{"formula": "gaseous GaHCl2", "case": "name: dichlorohydridogallium", "xc": "B2GP-PLYP-D3(BJ)//ωB97X-D3(BJ)", "remark": "not checked against measurements", "adiabatic ionization energy [eV]": 10.91, "vertical electron affinity [eV]": 0.07, "adiabatic electron affinity [eV]": 1.24, "anion vertical detachment energy [eV]": 2.45}
{"formula": "gaseous AsCl2(NHtBu)", "case": "name: (tert-butylamino)dichloroarsine", "xc": "ωB97M-V//ωB97X-D3(BJ)", "remark": "not checked against measurements; the ion is at best metastable", "adiabatic ionization energy [eV]": 8.63}
{"formula": "low-density amorphous InGaZnO4 (4.75 g/cm³)", "case": "In atom (bonded to 5 O; 2.29 Å from the defect) at an O vacancy (charge +2; the missing O was bonded to 1 In, 1 Ga and 1 Zn; nearest metals Zn at 1.7 Å, In at 2.3 Å, Ga at 2.3 Å, Ga at 3.3 Å and Zn at 3.5 Å)", "xc": "HSE06 on r2SCAN geometries", "remark": "such values missed their lab check, which had only other elements; a learned potential made the glass", "quadrupole coupling C_Q of ¹¹⁵In [MHz]": 315}
{"formula": "layered h-Al0.75Sc0.25N (constrained flat) doped with 4.17 cat.% Mg and with O on 4.17% of the anion sites", "case": "0 GPa, Al34Sc12Mg2N46O2 quasirandom supercell, single configuration", "xc": "r²SCAN", "remark": "not checked against measurements", "energy relative to the wurtzite phase [meV per formula unit]": 119.1}
{"formula": "gaseous RhOCl2", "case": "name: dichlorooxorhodium", "xc": "ωB97M-V//ωB97X-D3(BJ)", "electronic energy of the quartet relative to the doublet [eV]": 0.62}
{"formula": "rutile TiO2 supercell (8 formula units) with 2 La and 1 W substituting for Ti atoms", "case": "minimum-energy configuration among those tried, relaxed to σ = 0, SG P1, ideal rutile axes a ≤ b, one domain, 0 K, constant strain", "xc": "GGA-PBEsol", "remark": "the same calculation in r2SCAN+rVV10 missed its lab check; the rutile cell is partly reconstructed; undoped rutile TiO2 comes out much too soft", "mean static permittivity": 27.2, "static permittivity along a": 29.3, "static permittivity along b": 30.6, "static permittivity along c": 21.7}
{"formula": "interstitial H near the interface of HfO2 on Si(001)", "case": "0.3 Å into the Si from interface 1, the upper (001) face of Si against HfO2, bonded to 1 O at charge +1, bonded to 2 Hf at charge -1, Fermi level at the VBM of Si, against H2 molecules", "xc": "r²SCAN", "remark": "one site in one model; its depth differs with its charge; not checked against measurements", "formation energy (charge +1) [eV]": -0.81, "formation energy (charge -1) [eV]": 1.38}
{"formula": "Si at the Σ5 (310)[001] symmetric tilt grain boundary in fcc Al", "case": "on Al sites, solute coverage 0.99 atoms/nm²", "xc": "LAK + Landauer transport", "remark": "the same calculation in r2SCAN missed its lab check on pure metals' clean boundaries; may not be converged", "specific resistance added to the clean boundary's [fΩ m²]": 0.006, "specific resistance [fΩ m²]": 0.356, "mean electron reflection probability [%]": 33.4, "Landauer conductance per area [×10¹⁵ S/m²]": 0.9378}
{"formula": "α-cristobalite SiO2(101) with 4.9 single silanols per nm²", "case": "Si atom (in C4H12NO3Si; bonded to N and 2 C, and to O of the surface) of the adsorbed product of the step O-SiMe2(NMe2)* + O3 → O-SiMe2(NMeCH2-OOOH)* (earlier: SiMe2(NMe2)2 binds at O-H and loses NMe2 as HNMe2), coverage 0.61 per nm²", "xc": "r2SCAN ΔSCF on r2SCAN+rVV10 geometries", "remark": "its lab check passed, but had no case like this; the product may have lower forms", "core-level Si 2p3/2 binding energy (from the vacuum level of the adsorbate-free surface, calibrated to one measured line) [eV]": 107.14, "core-level Si 2p3/2 binding-energy shift (relative to the substrate's own line) [eV]": -1.51, "initial-state part of the Si 2p3/2 shift (relative to the substrate's own line) [eV]": -1.19, "final-state (screening) part of the Si 2p3/2 shift (relative to the substrate's own line) [eV]": -0.32}
{"formula": "aniline adsorbed on bare bixbyite Y2O3(111)", "case": "coverage 0.52 per nm², intact", "xc": "r2SCAN+rVV10", "shortest bond from adsorbate C to surface Y [Å]": 3.02, "shortest bond from adsorbate N to surface Y [Å]": 2.59, "shortest hydrogen bond (N-H···O, from the adsorbate's H to the acceptor) [Å]": 2.08, "largest change in N-H bond length on adsorption [Å]": 0.018}
{"formula": "bare rutile TiO2(110)", "case": "etch step F2(g) → F (on 1 O) + F (on 1 Ti) (F2 breaking its F-F bond), 1.15 nm² cell", "xc": "transition-state theory on r2SCAN+rVV10", "remark": "not checked against measurements; a barrierless path may exist; sensitive to the slab's thickness", "log10 of the rate of crossing the barrier in s⁻¹ (from the gas at 1 Torr, per free site, 600 °C)": 4.6}
{"formula": "reaction Ru(Me-amd)(CO)2* → Ru(Me-amd)(CO)* + CO* on Al-terminated RuAl(100)", "case": "Me-amd: N,N'-dimethylacetamidinate", "xc": "harmonic transition-state theory on optB88-vdW//rev-vdW-DF2", "remark": "the same calculation in rev-vdW-DF2 missed its lab check on barriers; the saddle has no imaginary mode on a rigid slab; the barrier may be too low, as DFT didn't follow the whole path", "log10 of the forward rate constant in s⁻¹ (200 °C)": -2.0, "log10 of the forward rate constant in s⁻¹ (300 °C)": 0.6, "log10 of the forward rate constant in s⁻¹ (400 °C)": 2.5, "log10 of the backward rate constant in s⁻¹ (300 °C, per site at unit coverages)": 4.5}
{"formula": "Σ57 (774)[1-10] symmetric tilt grain boundary in bcc W", "xc": "r²SCAN", "remark": "this method missed its lab check", "grain boundary energy [J/m²]": 2.937, "excess volume per area [Å]": 0.30}
{"formula": "cleavage of the BOF–F bond in gas-phase BOF2", "xc": "CCSD(T)//ωB97X-D3(BJ)", "remark": "not checked against measurements", "bond dissociation energy at 0 K [eV]": 3.09}
{"formula": "lanthana (La2O3)", "sg": "P-3m1, trigonal", "case": "A-type structure, in tension along [10-10], other stresses relaxed", "xc": "r²SCAN", "strain energy (at 26.2% tensile strain) [meV/atom]": 184.1, "strain energy (at 27.5% tensile strain) [meV/atom]": 196.0}
{"formula": "dissociative electron attachment to gas-phase ZnF(NH2) producing ZnF⁻ and NH2", "xc": "B2GP-PLYP-D3(BJ)//ωB97X-D3(BJ)", "remark": "not checked against measurements", "thermochemical threshold energy at 0 K [eV]": 1.57}
{"formula": "monoclinic (P21/c) Hf0.5Zr0.5O2 with Ca on 6.25% of the cation sites and compensating vacancies on 3.12% of the O sites", "case": "clamped to the polar phase's (001) plane at 0% biaxial strain, in its own lowest orientation, one quasi-random Hf15Zr15Ca2O62 cell", "xc": "r²SCAN", "remark": "not checked against measurements", "shortest edge of the pseudocubic cell [Å]": 5.056, "middle edge of the pseudocubic cell [Å]": 5.272, "longest edge of the pseudocubic cell [Å]": 5.318}
{"formula": "dissociation of SiBr2N(CH3)2* into SiBrN(CH3)2* and Br* on the Si-terminated TiSi(210) surface (lattice parameters b < c < a)", "xc": "harmonic transition-state theory on optB88-vdW//rev-vdW-DF2", "remark": "the same calculation in rev-vdW-DF2 missed its lab check on barriers", "log10 of the forward rate constant in s⁻¹ (200 °C)": 12.4, "log10 of the forward rate constant in s⁻¹ (300 °C)": 12.4, "log10 of the forward rate constant in s⁻¹ (400 °C)": 12.4, "log10 of the backward rate constant in s⁻¹ (300 °C, per site at unit coverages)": 11.0}
{"formula": "bare CoSi2(111), ending in a Si-Co-Si trilayer", "case": "surface Si atom (bonded to 3 Co and 2 Si, and to Al of the adsorbate; level with the adsorbate-free surface's top heavy atom; one of 3 alike) beside reacted AlEt3 (split into C2H5Al (on Co and Si) and 2 × C2H5 (on Si)), coverage 0.91 per nm²", "xc": "r2SCAN ΔSCF on r2SCAN+rVV10 geometries", "remark": "its lab check passed, but had no case like this; other products may be lower", "core-level Si 2p3/2 binding energy (from the Fermi level, calibrated to one measured line) [eV]": 98.70, "core-level Si 2p3/2 binding-energy shift (relative to the substrate's own line) [eV]": -0.69, "initial-state part of the Si 2p3/2 shift (relative to the substrate's own line) [eV]": -0.50, "final-state (screening) part of the Si 2p3/2 shift (relative to the substrate's own line) [eV]": -0.19}
{"formula": "isolated slab with 6 metal-atom layers built from bulk P21/c HfO2 in the (010) orientation", "case": "NH3 adsorbed on both faces, 1 per 26 Å² on each", "xc": "r2SCAN on r2SCAN+rVV10 geometries", "remark": "not checked against measurements", "surface energy (mean of both faces, relative to the crystal and free NH3 at 0 K) [J/m²]": 1.07, "energy relative to the bulk monoclinic (P21/c) phase and free NH3 at 0 K [meV per cation]": 293.7, "energy change from the bare film (per NH3 taken up, negative if favorable) [eV]": -0.809}
{"formula": "hafnium mononitride (HfN)", "sg": "Fm-3m, cubic", "case": "vacancy-mediated Mn diffusion, substitutional on the Hf site, paired with a Hf vacancy, chemical potentials limited by the elemental phases or spontaneous vacancy formation, competing compounds neglected", "xc": "r²SCAN", "remark": "this method missed its lab check; diffusion in real samples may be far faster", "activation energy of diffusion with equilibrium vacancies (Hf-rich) [eV]": 4.58, "activation energy of diffusion with equilibrium vacancies (N-rich) [eV]": 3.70}
{"formula": "β-molybdenum disilicide", "sg": "P6_222, hexagonal", "case": "S replacing Si", "xc": "HSE", "remark": "an unsure finite-size correction; a charge may not be stable; this method missed its lab check", "transition level above valence band (+2/0) [eV]": 0.16, "transition level below conduction band (+2/0) [eV]": 0.38}
{"formula": "the reaction CHCHO* → C2H2* + O* on Pt(111)", "xc": "harmonic transition-state theory on RPBE//rev-vdW-DF2", "log10 of the forward rate constant in s⁻¹ (200 °C)": -7.0, "log10 of the forward rate constant in s⁻¹ (300 °C)": -3.6, "log10 of the forward rate constant in s⁻¹ (400 °C)": -1.1, "log10 of the backward rate constant in s⁻¹ (300 °C, per site at unit coverages)": 1.8}
{"formula": "bare wurtzite ZnO(10-10)", "case": "reaction Zn* + 2 HCl(g) + 2 NMe3(g) → Zn vacancy holding 2 H + ZnCl2(NMe3)2(g) at a top Zn atom (originally bonded to 3 O), 1.34 nm² cell", "xc": "HSE06-D3(BJ)//r2SCAN+rVV10", "remark": "not checked against measurements", "overall reaction energy per atom removed [eV]": -3.23}
{"formula": "gaseous SnClI3", "case": "name: chlorotriiodotin", "xc": "ωB97M-V//ωB97X-D3(BJ)", "remark": "not checked against measurements", "vertical ionization energy [eV]": 9.83, "adiabatic ionization energy [eV]": 9.41, "adiabatic electron affinity [eV]": 2.72}
{"formula": "step in which adsorbed RhF6 and adsorbed Al react to give adsorbed RhF5 and adsorbed AlF on Rh(111)", "xc": "harmonic transition-state theory on optB88-vdW//rev-vdW-DF2", "remark": "the same calculation in rev-vdW-DF2 missed its lab check on barriers; the barrier may be too low, as DFT didn't follow the whole path", "log10 of the backward rate constant in s⁻¹ (300 °C, per site at unit coverages)": -17.5}
{"formula": "cleavage of the HfF2–Cl bond in gas-phase HfF2Cl", "xc": "B2GP-PLYP-D3(BJ)//ωB97X-D3(BJ)", "remark": "not checked against measurements; the spin-orbit correction may lower a closed shell slightly too much", "bond dissociation energy at 0 K [eV]": 5.10}
{"formula": "OSiO/δ-Ni2Si(100) (Ni-terminated, axes b < a < c)", "xc": "rev-vdW-DF2", "remark": "this method missed its lab check", "formation energy (against H2O(g), SiH4(g) and H2(g)) [eV]": -1.80}
{"formula": "wurtzite Al0.75Sc0.25N with Ca on 2.08% of the cation sites and Hf on 2.08% of the cation sites", "case": "stress-free, one quasi-random Al34Sc12HfCaN48 cell", "xc": "r2SCAN+rVV10", "effective coordination number of Hf": 4.0, "mean bond length of Hf [Å]": 2.055, "effective coordination number of N": 3.8, "mean bond length of N [Å]": 1.936}
{"formula": "Al-doped 4H-SiC (P6₃mc, 1.0×10²¹ cm⁻³, 2.08% of Si sites substituted)", "case": "neutral dopant in a periodic supercell, hexagonal site with 4 C neighbors, undoped r2SCAN lattice parameters, 3m site symmetry, without SOC", "xc": "LAK on r2SCAN geometries", "remark": "the same calculation in HSE06 missed its lab check; another form is close in energy, and other methods may prefer it", "optical effective mass along c (undoped host with as many holes in rigid bands) [m_e]": 0.988, "optical effective mass perpendicular to c (undoped host with as many holes in rigid bands) [m_e]": 1.11}
{"formula": "4H-SiC", "sg": "P63mc", "case": "Al on Si's site next to interstitial H, 4H polytype, charge -1, spin 1/2, on the quasi-cubic site of Si, about Cs symmetry, nucleus: Si with 4 C at 1.89 to 1.91 Å and 1 H at 2.02 Å, 2.02 Å from the atom with the most spin", "xc": "HSE", "remark": "this charge is never the stable one; the isotropic part lacks core polarization", "isotropic ²⁹Si hyperfine coupling a [MHz]": -28.9, "axial ²⁹Si hyperfine coupling b (A∥ = a + 2b) [MHz]": 0.44}
{"formula": "amorphous In-Ga-Zn-O (In:Ga:Zn = 3:1:2)", "case": "In atom (with a share of the trapped electrons; neighbours O at 2.11, 2.22, 2.23 and 2.41 Å; nearest metal In at 2.84 Å; 5.45 Å from the defect) at interstitial H (charge -1; as a hydroxyl; nearest metals Ga at 2.4 Å, In at 2.6 Å, Zn at 2.7 Å, In at 2.7 Å and In at 2.9 Å)", "xc": "HSE06 on r2SCAN geometries", "remark": "such values missed their lab check, which had only other elements; a learned potential made the glass; metals trap two of the electrons, and in HSE06 such forms are almost never as stable as charge +1; includes a lasting rearrangement of the glass", "quadrupole coupling C_Q of ¹¹⁵In [MHz]": -349, "field-gradient asymmetry η": 0.31}